Si0.5Ge0.5(100)-(2×1), with one Cl on each dimer atom, C atom (in C4H10Ga; bonded to 2 H, C and Ga; one of 2 alike) of reacted GaEt3 (split into C4H10ClGa (with Cl from the slab, on Cl) and C2H5 (on Ge)), coverage 0.82 per nm² by r²SCAN on r²SCAN+rVV10 geometries (remark: one random arrangement of the alloy; other products may be lower) => ground-state q<sub>Bader</sub>(C) -0.33 e, final-state partial charge on C from Bader analysis, including the charge of the core hole -1.20 e, Bader electron gain ΔN of the adsorbate in response to core ionization (overestimates the transferred charge) 0.17
GaAs (space group F-43m) doped with Sb to 1.4×10²¹ cm⁻³ (6.25% substitution of As), without spin-orbit coupling, periodic arrangement of neutral dopant atoms, undoped bulk r2SCAN cell dimensions by HSE06 on r²SCAN geometries (remark: not checked against measurements) => CBM-referenced L-valley energy of the dopant-free host 0.414 eV, doping-induced shift of the L valley relative to the conduction band edge -0.044 eV
Ag/Pt(100), single adatom at a close-packed step by PBEsol (remark: the same calculation in r2SCAN+rVV10 missed its lab check on barriers) => activation energy for adatom hopping on the upper terrace 0.584 eV, activation energy for adatom hopping along the foot of the step 0.372 eV, step-edge crossing barrier for a downward hop, referenced to the adatom at the upper edge 0.674 eV, Ehrlich–Schwoebel barrier for hopping (step-descent saddle energy minus terrace saddle energy) 0.098 eV
t-phase ZrO<sub>2</sub> (P42/nmc) doped with 3.12% Al (cation-site basis) and 1.56% Cl (anion-site basis), stress-free, Zr<sub>31</sub>AlO<sub>63</sub>Cl SQS supercell, one configuration by PBEsol (remark: the same calculation in r2SCAN+rVV10 missed its lab check) => average clamped static dielectric constant 50.8, smallest principal component of the clamped static dielectric tensor 19.7, intermediate principal value of the clamped static dielectric tensor 65.3, largest principal static relative permittivity ε^S 67.5
zinc-blende InP (F-43m), Mg on In's site next to P on In's site, charge -1, C1 symmetry, atom: the defect's Mg, with 4 P as neighbours by r2SCAN (remark: further local modes may be missing) => highest local vibrational mode (LVM) frequency with only this atom allowed to move 285 cm^-1, Einstein wavenumber along the intermediate principal axis (all other atoms fixed) 264 cm^-1, ν̃_E (softest axis, all other atoms fixed) 237 cm^-1
In-Ga-Zn oxide (amorphous, 1:1:4 metal atomic ratio), Zn atom (bonded to 4 O; 3.85 Å from the defect) at interstitial H (charge -1; as a hydroxyl; nearest metals Zn at 2.5 Å, Zn at 2.5 Å, Zn at 2.5 Å, Zn at 2.8 Å and Ga at 3.2 Å) by r2SCAN (remark: such values missed their lab check; a learned potential made the glass; it may ionize in a larger cell; metals trap two of the electrons, and in HSE06 such forms are almost never as stable as charge +1) => electric quadrupole interaction constant C_Q(⁶⁷Zn) 20.8 MHz, electric-field-gradient (EFG) asymmetry η 0.68
O interstitial near the interface of SiO<sub>2</sub> on both c-plane faces of 4H-SiC (model no. 3), a-SiO<sub>2</sub> on 4H-SiC(0001), Si face, interface 1, 1.0 Å into the SiO<sub>2</sub>, neighbours 2 Si at q = 0, 2 Si at q = -2 by HSE06 (remark: one site in one model; its rebonding leaves an atom further out short of a bond; the defect moves or rebonds away from this site; this method missed its lab check) => U_eff (q = -1) -1.32 eV
ordered Mg<sub>0.5</sub>Zn<sub>0.5</sub>Se (P-4m2), copper at the magnesium position, ordered alloy by HSE06 => shortest Cu–Se separation, defect charge +1 2.41 Å, Δr(Cu) from the lattice site, q = +1 0.01 Å, shortest Cu–Se separation, defect charge 0 2.41 Å, Δr(Cu) from the lattice site, q = 0 0.01 Å, shortest Cu–Se separation, defect charge -1 2.44 Å, Δr(Cu) from the lattice site, q = -1 0.01 Å
perovskite SrZrO<sub>3</sub> with 1 Sc substituting for Zr and 1 H interstitial per 8 formula units, lowest-energy configuration found, zero stress, space group P1 by r²SCAN+rVV10 (remark: not checked against measurements) => maximum O displacement from the ideal position 0.54 Å, avg. bond distance for H 0.980 Å, shortest bond distance involving hydrogen 0.980 Å, effective co-ordination number of hydrogen 1
zinc-blende boron nitride, sulfur–carbon complex (S<sub>N</sub>–C<sub>B</sub>), charge +1, C3v symmetry, atom: the defect's C, with 3 N and 1 S as neighbours by r2SCAN => largest principal self-force constant with all other atoms frozen 43.5 eV/Å², on-site IFC (intermediate axis, other atoms fixed) 42.9 eV/Å², self-force constant along the softest principal axis with the rest of the lattice frozen 19.0 eV/Å²
zinc-blende ZnSe (F-43m), As on Se's site, charge -1, no free-carrier scattering, 1e20 defects/cm³ by PBEsol (partly with r²SCAN force constants) + T-matrix and Boltzmann transport (remark: the same calculation in r2SCAN missed its lab check on dopants that give free carriers; the defect's scattering is probably a little low; the change in the bonds probably reaches beyond the atoms calculated) => phonon thermal conductivity at 300 K with mean free paths limited to 20 nm by boundary scattering 3.66 W/mK, phonon thermal conductivity at 300 K with mean free paths limited to 100 nm by boundary scattering 7.37 W/mK, phonon thermal conductivity at 300 K with mean free paths limited to 1000 nm by boundary scattering 13.1 W/mK
amorphous In-Ga-Zn oxide (In:Ga:Zn = 1:4:1), Zn atom (bonded to 5 O; 3.68 Å from the defect) at an O vacancy holding one H (charge -1; as H on metal; the missing O was bonded to 3 Ga and 1 Zn; nearest metals Ga at 1.5 Å, Ga at 1.8 Å, Zn at 2.2 Å, Ga at 2.4 Å and Zn at 3.4 Å) by HSE06 on r²SCAN geometries (remark: such values missed their lab check; a learned potential made the glass; it may ionize in a larger cell; metals trap two of the electrons, and in HSE06 such forms are almost never as stable as charge +1) => electric quadrupole interaction constant C_Q(⁶⁷Zn) 18.8 MHz
adsorbate-free NiAl(110), ordered monolayer of the phosphonic acid C4H11O3P (R-PO(OH)2 → RPO3H* + ½ H2, R = butyl), coverage 3.46 molecules nm⁻², 2 per surface cell by optB88-vdW on rev-vdW-DF2 geometries (remark: not checked against measurements; noisy by about 0.05 eV) => substrate work function before coating 4.89 eV
h-BN-like BeO with 25% Mg substitution on the cation sublattice, layers constrained to be planar, stress-free, Be<sub>36</sub>Mg<sub>12</sub>O<sub>48</sub> SQS supercell, one configuration by r2SCAN (remark: not checked against measurements) => a 2.863 Å, cell length c 4.835 Å
ZrO<sub>2</sub>(-111) (monoclinic, hydroxylated, bridging OH at 4.5 nm⁻²), surface Zr atom (bonded to 6 O, and to F of the adsorbate; 1.6 Å below the adsorbate-free surface's top heavy atom; one of 2 alike) beside intact adsorbed HfF4, areal coverage of 0.75 per square nanometer by r²SCAN on r²SCAN+rVV10 geometries (remark: a bond of the surface opens) => ground-state q<sub>Bader</sub>(Zr) 2.67 e, final-state partial charge on Zr from Bader analysis, including the charge of the core hole 2.73 e, CLS_max − CLS_min for Zr 3d5/2 over like atoms (initial state) 0.27 eV
SiO<sub>2</sub> (amorphous, ordinary density, from bond switching), one Cl2 molecule, most stable location in one simulation box, center-to-nearest-atom distance in undisturbed glass: 3.1 Å, shortest contact: Cl···O 3.15 Å by PBE0-D3(BJ) on r²SCAN+rVV10 geometries (remark: not checked against measurements; the glass is a bond-switching model) => binding energy of the dissolved species in the host (free gas as zero, negative if bound) -0.47 eV
diamond cubic silicon (Fd-3m), iron–gold complex (Fe<sub>i</sub>–Au<sub>Si</sub>), charge +1, spin 1, about Cs symmetry, nucleus: Fe with 9 Si at 2.42 to 2.86 Å and 1 Au at 2.59 Å, part of the defect and with the most spin by r²SCAN on HSE06 geometries (remark: transition-metal guests' couplings missed their lab check; may be spin-contaminated; the orbital term is left out, and may be large) => ⁵⁷Fe Fermi contact coupling -1.09 MHz, ⁵⁷Fe dipolar hyperfine parameter A<sub>dip</sub> (A∥ = A<sub>iso</sub> + 2A_dip) 1.76 MHz
aqueous-phase H<sub>3</sub>PO<sub>4</sub> attack cleaving the Ge–N linkage of the GeF<sub>3</sub>-NH<sub>2</sub> cluster representing an oxidized germanium nitride surface, microsolvated by 3 extra waters, 1 mol/L etchant, associative route by r²SCAN-D4/SMD//B3LYP-D4 (remark: this method missed its lab check) => largest free energy barrier at 25 °C measured from the reactants or any preceding minimum 90.2 kJ mol⁻¹, log10 of the Eyring rate constant per bond (s⁻¹) at 25 °C and 1 M etchant -3.0
amorphous InZnO_x (In/Zn = 5/1), H atom (neighbours In at 1.81 Å (which has 5 O), In at 2.13 Å (5 O); nearest O at 2.38 and 2.55 Å) at interstitial H (charge -1; as H on metal; nearest metals In at 1.8 Å, In at 2.1 Å, In at 2.8 Å, In at 3.1 Å and In at 3.2 Å) by r2SCAN (remark: such values missed their lab check, which had only other elements; a learned potential made the glass; usually not the lowest form at this charge) => electric quadrupole coupling constant C_Q of the ²H nucleus 0.057 MHz, electric-field-gradient (EFG) asymmetry η 0.14
TiSi<sub>2</sub> (titanium disilicide) (Fddd), random substitution of titanium by silver, concentration 19% on the titanium sublattice, 6.2 per 100 sites overall, frozen ions, orientationally averaged by r²SCAN + Kubo-Greenwood on PBEsol geometries => residual (zero-temperature) resistivity 176 μΩ·cm, specific residual resistivity of the defects ρ<sub>0</sub>/c 28 μΩ cm per % of sites
amorphous InGaO_x (In/Ga = 1/5), Ga atom (bonded to 4 O at 1.85 to 1.91 Å), quenched, defect-free, sample ID 8 by r2SCAN (remark: such values missed their lab check; a learned potential made the glass) => ⁷¹Ga QCC (C_Q) 20.3 MHz, electric-field-gradient (EFG) asymmetry η 0.53
clean (110) surface of molybdenum, surface Mo atom (bonded to 10 Mo, and to 2 C of the adsorbate; 0.1 Å above the adsorbate-free surface's top heavy atom; one of 2 alike) beside intact adsorbed C2H2, areal coverage of 0.89 per square nanometer by r²SCAN ΔSCF on r²SCAN+rVV10 geometries => E<sub>B</sub>(Mo 3d5/2) (E<sub>F</sub> = 0, calibrated to one experimental line) 227.87 eV, Mo 3d5/2 binding energy shift relative to the substrate peak -0.02 eV, initial-state Mo 3d5/2 chemical shift referenced to the substrate signal 0.12 eV, final-state component of the Mo 3d5/2 CLS (referenced to the substrate line) -0.14 eV
hydroxylated wurtzite ZnO(0001), with 5.6 bridging OH per nm², ordered monolayer of the aminosilane C12H29NSi (O-H* + R-SiMe2(NMe2) → O-SiMe2R* + HNMe2, R = octyl), coverage 2.77 molecules nm⁻², 1 per surface cell by rev-vdW-DF2 (remark: not checked against measurements; the polar slab has an unscreened field) => monolayer formation energy per molecule from the uncoated substrate and the vapor (negative values favorable) -1.29 eV, monolayer formation energy per unit area from the uncoated surface and the gas (negative if favourable) -3.6 eV/nm²
ligand-exchange intermediate for TaBr<sub>5</sub>(g) + BCl<sub>3</sub>(g) → TaBr<sub>4</sub>Cl(g) + BBrCl<sub>2</sub>(g), S = 0, new bonds formed and old bonds not yet broken by ωB97X-D3(BJ) => boron–bromine distance for the bond that the reaction forms 2.13 Å, boron-bromine bond order from Mayer analysis for the bond that the reaction forms 0.77
O-site N near the a-SiO<sub>2</sub>/a-InGaZnO<sub>4</sub> interface, 1.3 Å into the amorphous InGaZnO4 from interface 1, at a site bonded to 1 Ga + 2 In, Fermi level at the VBM of amorphous InGaZnO4, against N2 molecules and O2 molecules by r2SCAN (remark: one site in one model; not checked against measurements) => E^f (q = 0) 4.51 eV, E^f (q = -1) 5.83 eV
Si-O bond breaking by HF<sub>2</sub>⁻(aq) in SiO<sub>2</sub> modeled as a Si(OSiH<sub>3</sub>)F<sub>2</sub>-OSiH<sub>3</sub> cluster, microsolvated by 6 extra waters, 1 mol/L etchant, associative route by ωB97M-V/SMD//B3LYP-D4 (remark: this method missed its lab check) => complexation free energy at 25 °C (reactant complex minus separated reactants) 29.5 kJ mol⁻¹, ΔG‡(TS1) vs. separated reactants (Si–F formation, 25 °C) 30.0 kJ mol⁻¹, free energy of intermediate 1 (adduct) at 25 °C with respect to the separated reactants 2.6 kJ mol⁻¹, ΔG‡ of TS2 (Si–F bond making with H transfer, 25 °C) measured from the separated reactants 30.8 kJ mol⁻¹, Gibbs free energy of the second intermediate (adduct) relative to the separated reactants at 25 °C 1.6 kJ mol⁻¹, Int3 adduct free energy vs. free reactants (25 °C) -7.0 kJ mol⁻¹
fluorinated bixbyite In2O3(111), with 3.4 F per nm², ligand transfer F* + Al(CH3)3 → CH3* + AlF(CH3)2, which hands CH3 to a top In atom (originally bonded to 3 O and 3 F; already with 2 CH3 in place of as many F; already 2.7 Å from its original site), 1.78 nm² cell by transition-state theory on RPBE//r²SCAN+rVV10 (remark: r2SCAN+rVV10 missed its lab check on barriers; a higher saddle may lie on the way; the reagent may bind far more strongly at the surface's O) => log10 of the unimolecular rate constant in s⁻¹ at 150 °C, adsorbed state to transition state 9.7, log10 of the unimolecular rate constant in s⁻¹ at 250 °C, adsorbed state to transition state 10.3, log10 of the unimolecular rate constant in s⁻¹ at 350 °C, adsorbed state to transition state 10.7
the gas-phase protolysis NbH3Cp2 + HCOOH → NbH2(HCOO)Cp2 + H2 by transition-state theory with Eckart tunneling on PBE0-D3(BJ)//ωB97X-D3(BJ) (remark: the same calculation in ωB97M-V missed its lab check on rates) => log10 rate constant (cm3 molecule-1 s-1, 100 °C, high-P limit) -27.4, log10 rate constant (cm3 molecule-1 s-1, 200 °C, high-P limit) -24.5, log10 rate constant (cm3 molecule-1 s-1, 300 °C, high-P limit) -22.6, log10 rate constant (cm3 molecule-1 s-1, 400 °C, high-P limit) -21.2
monoclinic hafnium oxide (P2<sub>1</sub>/c), copper at the hafnium position, defect charge -2, spin moment 1 μ<sub>B</sub>, off-site Cu configuration, n<sub>def</sub> = 1×10²⁰ cm⁻³, scattering by free carriers excluded by HSE06 (partly with r²SCAN force constants) + T-matrix and Boltzmann transport (remark: the same calculation in r2SCAN missed its lab check on dopants that give free carriers; leaves out scattering by the defect's spin or reorientation; the host's anharmonic force constants fit less well than usual) => average phonon-defect scattering rate at 1.5 THz due to the mass difference only 0.44 ns⁻¹, average phonon-defect scattering rate at 2 THz due to the mass difference only 1.4 ns⁻¹, average phonon-defect scattering rate at 3 THz due to the mass difference only 9.0 ns⁻¹, average phonon-defect scattering rate at 4 THz due to the mass difference only 32 ns⁻¹, average phonon-defect scattering rate at 6 THz due to the mass difference only 45 ns⁻¹, average phonon-defect scattering rate at 8 THz due to the mass difference only 36 ns⁻¹
electron-impact dissociative attachment of MoF<sub>5</sub>(NiPr<sub>2</sub>) gas forming MoF<sub>4</sub>(NiPr<sub>2</sub>) and F⁻ by r²SCAN-D4//ωB97X-D3(BJ) (remark: not checked against measurements) => 0 K thermochemical limit for the reaction 0.47 eV
polar orthorhombic (Pca21) HfO2 with Al on 3.12% of the cation sites and H on 1.56% of the anion sites, stress-free, one quasi-random Hf31AlO63H cell, uniform polarization reversal with oxygen crossing the cation planes, through Pbcm by LDA (remark: not checked against measurements) => energy barrier to polarisation reversal, ΔE<sub>b</sub> 155.5 meV per formula unit, E<sub>reversed</sub> − E<sub>initial</sub> (dopants fixed in place) 18.3 meV per formula unit, P<sub>sp</sub> (half the switching charge along c) 69.5 μC/cm2
(0001)-oriented wurtzite Al<sub>0.67</sub>Sc<sub>0.33</sub>N between shorted (110)-oriented molybdenum electrodes, 8 cation planes thick, ordered alloy with zigzag chains of the rarer cation, bcc Mo strained to fit the film, single domain, with Ti in place of the metal of the electrode's first plane at its top interface by TASK on r²SCAN+rVV10 geometries (remark: not checked against measurements; an interface reacted) => interface-averaged electron Schottky barrier in the up-polarized state minus that in the down-polarized state 0.01 eV